Simulation summary

At the HSE06-D3(BJ)//r2SCAN+rVV10 level, the reaction O-SiMe2Cl* + H2O → O-SiMe2(OH)* + HCl (co-reactant's ligand exchange; following O-H* + SiMe2Cl2 → O-SiMe2Cl* + HCl; the grafted Si is bonded to one O of the surface) on OH-terminated amorphous SiO2 (4.1 OH nm⁻²) (1.45 nm² cell) (remark: one patch of a glass that a learned potential made) shows a calculated band gap of the thin slab before the reaction step (surface states included) of 7.04 eV, a vacuum-aligned highest occupied eigenvalue of the initial slab of -8.52 eV, a vacuum-aligned lowest empty level of the slab before the surface reaction of -1.48 eV, a calculated thin-slab band gap including surface states at the transition state of 5.87 eV, a calculated thin-slab band gap with surface states for the product surface after any gaseous product has desorbed of 6.68 eV and an E_HOMO − E_vac of the slab after the reaction step with any gaseous product removed of -8.13 eV.
At the HISS level, an iridium dopant on a silicon site in zincblende carborundum (net spin 0 μB at charge +1 and 1 μB at charge 0) (remark: such values missed their lab check) shows a Franck–Condon shift dFC in charge state +1, from the geometry of charge state 0 of 0.34 eV, a Huang-Rhys parameter for charge state +1, from the relaxed geometry of charge state 0 of 4.7, an energy of the effective phonon mode at charge +1, 1D configuration coordinate for the +1/0 transition of 64 meV, a Franck–Condon shift dFC in charge state 0, from the geometry of charge state +1 of 0.33 eV, a Huang-Rhys parameter for charge state 0, from the relaxed geometry of charge state +1 of 4.4 and an energy of the effective phonon mode at charge 0, 1D configuration coordinate for the +1/0 transition of 66 meV.
At the r2SCAN+rVV10 level, the reaction O-InCl2* + H2O → O-InCl(OH)* + HCl (co-reactant's ligand exchange; following O-H* + InCl3 → O-InCl2* + HCl; the grafted In is bonded to one O and one OH of the surface) on hydroxylated bixbyite In2O3(111) surface with a bridging OH density of 3.4 nm⁻² (1.78 nm² cell) shows a zero-point vibrational energy (ZPVE) correction to the adsorption energy of the reactant before it reacts of 0.07 eV and a ZPE correction to the reaction energy, separated reactants → separated products of -0.07 eV.
At the LAK on r2SCAN geometries level, an O atom (of a hydroxyl; neighbours Zn at 1.93 Å (which has 4 O), Ga at 1.94 Å (6 O); H at 0.973 Å; 0.97 Å from the defect) at interstitial H (charge -1; as a hydroxyl; nearest metals Zn at 2.3 Å, Ga at 2.4 Å, Zn at 2.9 Å, Ga at 2.9 Å and Ga at 3.1 Å) in amorphous ternary oxide containing gallium and zinc in a mole ratio of 2 to 1 (remark: such values missed their lab check; a learned potential made the glass; metals trap two of the electrons; includes a lasting rearrangement of the glass; the sign means little, as η is near 1) shows a C_Q(¹⁷O) of -6.25 MHz and an EFG asymmetry parameter η of 0.90.
According to rev-vdW-DF2, an ordered monolayer of the amine C10H6F17N (R-NH2 → RNH2*, R = 1H,1H,2H,2H-perfluorodecyl) on bare rutile TiO2(110) (remark: this kind of calculation missed its lab check; sensitive to the slab's thickness) has a grafting density giving the lowest per-molecule energy (of 2.09, 2.61 and 3.49) of 2.09 molecules/nm².
At the r²SCAN level, a free-standing 1.13 nm thick (11-20) film of MoP (P-6m2) (7 atomic layers, with 5.6 H atoms/nm² adsorbed in an ordered layer on the top face) (remark: magnetic here, unlike the bulk, perhaps spuriously; functionals differ widely on its moments) shows a DOS at EF per conductor atom of 0.372 states/(eV atom).
According to harmonic transition-state theory on RPBE//rev-vdW-DF2, the reaction MoO2Br2* → MoO2Br* + Br* on Mo(110) precovered with 14.3 Zn per nm² (1.12 nm² cell) (remark: may be too fast, as any rise to the separated fragments isn't counted) has a lg(k_fwd/s⁻¹) at 200 °C of 13.0, a lg(k_fwd/s⁻¹) at 300 °C of 12.9, a lg(k_fwd/s⁻¹) at 400 °C of 12.9 and a log₁₀ of the surface reaction probability per collision from the gas phase at 300 °C of -5.4.
According to r²SCAN, layered hexagonal phase of AlN containing magnesium at 8.33% and zirconium at 8.33% of the cation sites, constrained to stay flat (clamped to the wurtzite phase's (0001) plane at +2% biaxial strain, one quasi-random Al40Mg4Zr4N48 cell) (remark: not checked against measurements) has a film energy relative to the wurtzite-type film of 201.2 meV per formula unit.
According to HSE06, a complex of an interstitial hydrogen atom and a gallium dopant on an aluminum site in θ-aluminum(III) oxide (charge 0, spin 1/2, on the Al site with 4 O at a mean 1.77 Å, about C1 symmetry, nucleus: O with 1 Ga at 1.89 Å and 3 Al at 1.93 to 1.98 Å, 2.28 Å from the atom with the most spin) (remark: this charge is never the stable one) has a p-orbital spin population in the atom's PAW sphere of 0.030 electrons.
At the HSE06 level, an interstitial manganese atom in aluminium antimonide shows a d_min(Mn–Al), q = +1 of 2.61 Å.
At the r2SCAN+rVV10 level, polar orthorhombic (Pca21) Hf0.5Zr0.5O2 with Sc on 12.5% of the cation sites and compensating vacancies on 3.12% of the O sites ((001) film at +2% biaxial strain, one quasi-random Hf14Zr14Sc4O62 cell, uniform polarization reversal through the tetragonal structure) (remark: not checked against measurements; the tetragonal structure is distorted) shows an energy barrier for polarization reversal of 24.7 meV per formula unit, a ΔE(reversed − initial), same dopant site occupancy of 6.0 meV per formula unit and a half of the polarisation reversal 2P_s along the c-axis of 36.4 μC cm⁻².
According to HSE06, C on O's site near the interface of amorphous HfO2 on amorphous InGaZnO4 (1.0 Å into the amorphous InGaZnO4 from interface 2) (remark: one site in one model; one charge is only metastable; the glass itself may hold the carrier; this method missed its lab check) has a +4/-2 trap level above the valence band edge of amorphous InGaZnO4 of 3.32 eV, a 0/-1 trap level above the valence band edge of amorphous InGaZnO4 of 3.43 eV and a -1/-2 trap level above the valence band edge of amorphous InGaZnO4 of 3.11 eV.
At the PBEsol level, the band of the Mo-O stretch of O bonded to Mo and two Zr (one mode per cell) at the reacting site after the step MoO2Cl2 → MoO2Cl* + Cl* on clean monoclinic ZrO2(-111) surface (1.3 nm² cell) (remark: the product may have lower forms) shows a bond length averaged over the stretching bonds of 1.840 Å.
At the ωB97M-V/SMD//B3LYP-D4 level, the aqueous cleavage of the Si-Si bond of SiF-Si at a corner of a ten-atom cage cut from silicon and capped with H, as on a (111) face (a cluster model of silicon) by HF with H3O⁺ (3 further explicit waters, etchant at 1 mol/L, its parts already together, associative path) (remark: this method missed its lab check) shows a reactant-complex free energy at 25 °C, referenced to the free reactants of 31.1 kJ/mol, a Gibbs energy of activation for TS1 measured from the separated reactants (Si-F formation and H transfer, 25 °C) of 78.8 kJ/mol, a Gibbs free energy change for forming the intermediate adduct from the separated reactants at 25 °C of 75.4 kJ/mol, a Gibbs free energy of TS2 (Si–Si cleavage and H transfer) relative to the separated reactants at 25 °C of 120.7 kJ/mol and a free energy of the product complex with respect to the isolated reactants at 25 °C of -61.8 kJ/mol.
At the ωB97M-V/SMD//B3LYP-D4 level, the fourth transition state in the aqueous cleavage of the Si-O bond of SiF3-OTi(OH)3 (a cluster model of a silicate of Ti) by OH⁻ (3 further explicit waters, etchant at 1 mol/L, associative path; at this point: Si-O breaks) shows a Wiberg bond index of the Si–O bond to the leaving group of 0.11, an IAO charge on the central Si atom of 1.98 e and an IAO atomic charge on the departing O atom of -0.71 e.
According to DD-PBE0, interstitial H in amorphous In-La oxide (In:La = 5:1) (Fermi level at the conduction band minimum, against ½H2) (remark: a learned potential made the glass; not checked against measurements; some of its traps are shallow in r2SCAN, and may ionise in a larger cell) has a formation energy spread (1σ) over sites at charge -1 of 0.40 eV.
According to PBEsol on r2SCAN geometries, a rhenium dopant on a ruthenium site in RuTi (Pm-3m, cubic) (remark: not checked against measurements) has a solution energy of Re relative to bulk Re and bulk Ru of 0.45 eV.
According to RPBE//r2SCAN+rVV10, the reaction PH2* + H* → PH* + H2(g) (elimination from an adsorbed fragment; the group's H leaves with the other site's H) at a threefold atom at the trench's edge and the dimer atom that it bears (Ga-PH2 and As-H) on otherwise clean GaAs(001) with the β2(2×4) reconstruction (2.55 nm² cell) (remark: not checked against measurements; the path's product lies well above the lowest) has a reaction energy to the separated products of 1.23 eV, a reaction energy to the adsorbed products, before desorption of 1.25 eV and an energy required to desorb the gaseous product of -0.03 eV.
At the HSE06-D3(BJ)//r2SCAN+rVV10 level, the ligand transfer O* + TaF5 → O-TaF4* + F*, which hands F to a top Zn atom (originally bonded to 3 O) on adsorbate-free wurtzite ZnO(10-10) (1.34 nm² cell) (remark: not checked against measurements) shows a pre-reaction adsorption energy, negative for a bound state of -3.02 eV, an energy of reaction, separated reactants to product of -2.08 eV and a reaction energy relative to the separated reactants, at the most favorable site found of -2.58 eV.
At the rev-vdW-DF2 level, the band of the Ga-O stretch of OH bonded to Ga (one mode per cell) at the reacting site before the step O-H* + SiH3(NiPr2) → O-SiH3* + HNiPr2 on a-InGaZnO4 (6.9 OH/nm²) (1.2 nm² cell) (remark: one small patch, and a learned potential made the glass) shows a bond length averaged over the stretching bonds of 1.807 Å.
At the r2SCAN+rVV10 level, 1.6 O per nm² adsorbed on Ge(100)-(2×1) with both atoms of every dimer singly capped by Cl (1.28 nm² cell) (remark: a rebuilt layer, which a real surface needn't reach) shows a no. of broken back bonds (whole cell) of 2.
According to r²SCAN, an N vacancy near the interface of Si3N4 on GaN(1-100) (1.6 Å into the GaN from interface 2, at a site bonded to 4 Ga, Fermi level at the VBM of GaN, against N2 molecules) (remark: one site in one model; a charge may be bound only by the small cell; not checked against measurements) has an E^f (q = -3) of 13.12 eV.
At the r2SCAN+rVV10//rev-vdW-DF2 level, cyclo[C(CH3)(NCH3)N(CH3)SiH] on the Ni/Si-terminated NiSi (010) facet (axis convention b < a < c) (remark: the same calculation in rev-vdW-DF2 missed its lab check; some starts fell apart, so it may be short-lived) shows a formation energy referenced to gas-phase CH4, NH3, SiH4 and H2 of 2.83 eV.
At the B3LYP-D4/C-PCM level, the intermediate in the aqueous cleavage of the Si-Si bond of Si(OH)-Si at a corner of a ten-atom cage cut from silicon and capped with H, as on a (111) face (a cluster model of silicon) by OH⁻ (3 further explicit waters, etchant at 1 mol/L, associative path; at this point: adduct) shows a length of the Si–Si bond to the leaving group of 2.886 Å.
According to r2SCAN+rVV10, 2H-WSe2 (P63/mmc) with S on 1% of the Se sites (3.2×10²⁰ cm⁻³) (bulk layered crystal, periodic array of neutral dopants, at the undoped r2SCAN+rVV10 lattice) (remark: not checked against measurements) has a direction-averaged linear strain of the lattice at zero stress of -0.037 %, a c-axis lattice strain upon cell relaxation of -0.026 %, a fractional change in lattice spacing normal to c if the supercell were relaxed of -0.042 %, a linear lattice strain per unit dopant concentration of -1.14 Å3 and a calculated ΔEg from dopant-induced strain only of -0.001 eV.
At the r2SCAN ΔSCF on r2SCAN+rVV10 geometries level, a surface Hf atom (bonded to 6 O, and to O of the adsorbate; 1.9 Å below the adsorbate-free surface's top heavy atom) beside reacted acetylacetone (enol) (split into C5H7O2 (on Hf) and H (on O)) on hydroxyl-terminated monoclinic HfO2 (-111) (terminal OH: 2.3 nm⁻², bridging OH: 2.3 nm⁻², H2O: 2.3 nm⁻²) (coverage 0.76 per nm²) (remark: its lab check passed, but had no case like this; other products may be lower; less sure for a transition metal in a compound) shows a Hf 4f7/2 chemical shift referenced to the substrate's own Hf 4f7/2 line of 0.29 eV, an initial-state contribution to the Hf 4f7/2 core-level shift relative to the substrate peak of 0.17 eV and a final-state (screening) contribution to the Hf 4f7/2 binding energy shift from the substrate line of 0.12 eV.
According to r²SCAN, an In atom (bonded to 5 O; to 6 O without the defect; 2.27 Å from the defect) at an O vacancy (charge 0; the missing O was bonded to 2 In and 2 Zn; nearest metals Zn at 1.5 Å, Zn at 1.6 Å, In at 2.3 Å, In at 2.6 Å and Zn at 2.9 Å) in amorphous ternary oxide containing indium and zinc in a mole ratio of 1 to 2 (remark: not checked against measurements; a learned potential made the glass; with the core hole its sign may differ) has a ΔEB(In 1s, initial state) with respect to the pristine-film In average of 0.17 eV and an initial-state ΔBE(In 1s) vs. the same atom without the defect of 0.42 eV.
At the PBE0-D3(BJ)/SMD//B3LYP-D4 level, the wet-etch reaction in which aqueous F⁻ breaks the Si-Si bond of silicon modeled as a Si(OH)3-SiF3 cluster (3 further explicit waters, etchant at 1 mol/L, associative path) (remark: this method missed its lab check; the change with temperature is unreliable) shows a log10 of the Eyring rate constant per bond (s⁻¹) at 80 °C and 1 M etchant of 6.9.
According to RPBE-D3//r2SCAN+rVV10, SiMe3(NMe2) adsorbed on GaN(0001), with H on three in four of the top Ga atoms (coverage 0.95 per nm², intact) (remark: not checked against measurements; the slab has an unscreened polarization field) has an adsorption energy, defined as E(adsorbate/surface) − E(surface) − E(free adsorbate) of -0.88 eV.
At the HSE06 on r2SCAN geometries level, an O atom (bonded to 1 In and 2 Ga; to 2 In and 2 Ga without the defect; 1.73 Å from the defect) at interstitial H (charge +1; as a hydroxyl; nearest metals In at 2.4 Å, In at 2.6 Å, In at 2.7 Å, Ga at 2.8 Å and Ga at 2.8 Å) in amorphous mixed oxide of indium, gallium and zinc in the atomic proportions 4:1:1 (remark: such values missed their lab check; a learned potential made the glass; includes a lasting rearrangement of the glass) shows a C_Q(¹⁷O) of 4.41 MHz.
According to PBEsol, tetragonal (P42/nmc) HfO2 co-doped with Y on 6.25% and Gd on 6.25% of the cation sites, with compensating vacancies on 3.12% of the O sites (stress-free, one quasi-random Hf28Y2Gd2O62 cell) (remark: the same calculation in r2SCAN+rVV10 missed its lab check; the tetragonal cell is distorted, and is tetragonal only on average) has an energy difference from the polar Pca2_1 phase, E − E(Pca2_1) of -14.4 meV per formula unit.
According to HSE06, C on N's site next to C on N's site in wurtzite AlN (P63mc) (charge -1, spin 1/2, about Cs symmetry, nucleus: C with 4 Al at 1.91 to 1.97 Å, part of the defect and with the most spin) has a ¹³C hyperfine tensor eigenvalue with the smallest absolute value of 0.05 MHz, a principal ¹³C hyperfine coupling constant of intermediate magnitude of 0.68 MHz, an A(¹³C) principal value (largest in magnitude) of 110 MHz and a core-polarization correction to the ¹³C Fermi-contact hyperfine coupling of -41.5 MHz.